Simulation summary

Mn2Si3O(PO4)6 [R-3] by r²SCAN+U => B0 80 GPa
Sm3Sc(HO2)(SeO4)4(OH)3·4H2O [No. 1] by r²SCAN+rVV10 => B0 54 GPa
Be15Sc2Ge15N32 [No. 1] by r²SCANh => formation energy -0.80 eV/atom
BaAg2SiS4 [No. 121], elements: metals by HSE06 hybrid DFT => minimum site-exchange energy of two unlike atoms 1.58 eV
LiCrHfS4 [No. 74] by r2SCAN meta-GGA => B0 64 GPa
CdBe2S3 [No. 36] by HSE06 hybrid DFT => calculated minimum direct energy gap 4.23 eV, density 3.64 g/cc, decomposition energy ΔEd (compound minus competing phases) 35 meV per atom
KCu3WS4 [No. 4] by r2SCAN meta-GGA => cell volume per atom 23.4 Å³ per atom
Sb3AsS4Br4 [No. 1] by r²SCAN+rVV10 => magnetic moment 0.00 μB/atom
PrCoGe [P4/nmm], (001) surface, no spin by r2SCAN meta-GGA => γ_surf 0.47 J/m^2
SmPt3Ge [No. 129], (101) face by r2SCAN meta-GGA => γ_surf 1.32 J/m^2
CoMnAl2O6 [No. 146] by r²SCAN+U => cell volume per atom 9.1 Å³ per atom
Cd2Zn3O5 [No. 33] by r2SCAN meta-GGA => formation energy -1.45 eV/atom